DFT results

Calculations on Y4InN3 (Cmcm) with DFT (r2SCAN) yield a bulk modulus of 117 GPa.
Calculations on Cd2Ge2AsP3 (C2) with hybrid DFT (HSE06) yield an energy of formation of -0.15 eV per atom.
With DFT (r2SCAN), we obtain for AgOF (P-1) a density of 5.28 g/cm³, an energy above competing phases of 48 meV/atom and a cohesive energy of 2.93 eV/atom.
Calculations on YMoN2 (P-1) (temperature: 300, grain: 20) with Boltzmann equation in r2SCAN yield a mean lattice thermal conductivity at 300 K by the Boltzmann equation in r2SCAN of 15.94 W/(m K), a lattice thermal conductivity in its worst direction at 300 K by the Boltzmann equation in r2SCAN of 13.73 W/(m K), a ratio of the best direction's lattice thermal conductivity to the worst's at 300 K by the Boltzmann equation in r2SCAN of 1.27, a mean width of the phonons, as a share of their frequency, at 300 K by the Boltzmann equation in r2SCAN of 0.63 %, a share of the lattice thermal conductivity that is tunnelling between modes at 300 K by the Boltzmann equation in r2SCAN of 1.45 % and a mean lattice thermal conductivity in r2SCAN at 300 K in grains of 20 nm of 4.76 W/(m K).
With DFT (r2SCAN), we obtain for the (210) surface of TaMo3 (Pm-3n) a surface energy of 2.95 J/m².
Calculations on Cu3VTe4 (P-43m) with DFT (r2SCAN) yield a lattice thermal conductivity in its best direction at 300 K by the Boltzmann equation in r2SCAN of 6.37 W/(m K).
Calculations on the (101) surface of Cu2CdO4 (I41/a) with DFT (r2SCAN) (remark: may be polar) yield a surface energy of 1.53 J/m².
Calculations on CuMgVO4 (Cmcm) with DFT (r2SCAN) yield a bulk modulus of 130 GPa.
Calculations on CsCu3S3 (Pm-3n) with Boltzmann equation in r2SCAN yield a share of the lattice thermal conductivity that is tunnelling between modes at 300 K by the Boltzmann equation in r2SCAN of 4.70 % and a mean width of the phonons, as a share of their frequency, at 300 K by the Boltzmann equation in r2SCAN of 3.51 %.
Calculations on MAX-phase Hf2SnN with DFT (r2SCAN) yield a shear modulus of 84 GPa and a Young's modulus of 216 GPa.
Calculations on Ag2CdSiSe3S (Cm) with hybrid DFT (HSE06) yield a calculated least direct gap of 1.59 eV and a calculated band gap with spin-orbit coupling of 1.47 eV.
Calculations on ordered Mg0.25Cd0.75Se (I-42m) (carriers: holes) with PBEsol, with the gap widened to HSE06's yield an electronic permittivity with the gap widened to HSE06's of 5.7 and a static permittivity with the gap widened to HSE06's of 9.0.
With DFT (r2SCAN), we obtain for Sr6YGa(BO3)6 (R-3) a density of 4.40 g/cm³, an energy above competing phases of -16 meV/atom and a cohesive energy of 6.36 eV/atom.
Calculations on Hf3Co8Cu (R3m) (transition: Curie) with r2SCAN linear response yield a mean-field Curie temperature by linear response of 1169 K, a Curie-Weiss temperature by linear response of 1165 K, a magnon bandwidth by linear response of 766 meV and a spin-wave stiffness by linear response of 341 meV Å².
With DFT (r2SCAN), we obtain for Ce3GeO8 (I-42m) a density of 6.58 g/cm³, an energy above competing phases of 54 meV/atom and a cohesive energy of 6.40 eV/atom.
With r2SCAN+rVV10, we obtain for Ca2Ga2SeS4 (P-3m1) a lattice thermal conductivity along a at 300 K by the Boltzmann equation in r2SCAN of 10.65 W/(m K), a lattice thermal conductivity along b at 300 K by the Boltzmann equation in r2SCAN of 10.65 W/(m K), a lattice thermal conductivity along c at 300 K by the Boltzmann equation in r2SCAN of 1.66 W/(m K), a free path beyond which half of the heat is carried at 300 K by the Boltzmann equation in r2SCAN of 42.5 nm, a mean lattice thermal conductivity with one isotope of each element at 300 K by the Boltzmann equation in r2SCAN of 7.79 W/(m K) and a share of the heat-carrying phonons' scattering that is by four-phonon collisions at 300 K by the Boltzmann equation in r2SCAN of 6.8 %.
With Boltzmann equation in the hybrid HSE06, we obtain for beta-silicon nitride a share of the lattice thermal conductivity that is tunnelling between modes in HSE06 at 300 K of 0.10 %, a ratio of the best direction's lattice thermal conductivity to the worst's at 300 K by the Boltzmann equation in HSE06 of 2.36, a lattice thermal conductivity in its worst direction at 300 K by the Boltzmann equation in HSE06 of 137.84 W/(m K), a mean width of the phonons, as a share of their frequency, in HSE06 at 300 K of 0.2 % and a mean lattice thermal conductivity at 300 K by the Boltzmann equation in HSE06 of 200.27 W/(m K). As measured, Si3N4 (P63/m) has a thermal conductivity of 30 W/(m K) (ceramic, hot-pressed with sintering aids).
With r2SCAN+rVV10, we obtain for Sr3AlO4F (I4/mcm) an energy of formation of -3.42 eV per atom.
Calculations on Hf2Si (I4/mcm) with DFT (r2SCAN) yield a width of the hyperbolic range of photon energy of 0.00 eV, a chroma C* of 3, a lightness L* of 75, a redness a* of 0.00, a yellowness b* of 3 and a least plasma energy over polarisations of 2.82 eV.
Calculations on Pt2InTe3 (P-3m1) with DFT (r2SCAN) yield a shear modulus of 24 GPa and a Young's modulus of 62 GPa.
With strained cells' stresses (r2SCAN+rVV10), we obtain for Sb2TeSe2 (R-3m) a longitudinal modulus, as AMSET was given it of 62 GPa.
With TASK, we obtain for ordered K0.625Na0.375Ta0.625Nb0.375O3 (P1) a calculated excess of the least direct gap over the band gap in TASK of 0.00 eV.
With DFT (r2SCAN), we obtain for the (-111) surface of Li4BiFeTe2O12 (P1) (remark: perhaps lowered by a distortion) a surface energy of 1.01 J/m².
With r2SCAN+rVV10, we obtain for Cu2CdSnTe2Se2 (Fmm2) a free path beyond which half of the heat is carried at 300 K by the Boltzmann equation in r2SCAN of 105.5 nm and a share of the heat-carrying phonons' scattering that is by four-phonon collisions at 300 K by the Boltzmann equation in r2SCAN of 18.3 %.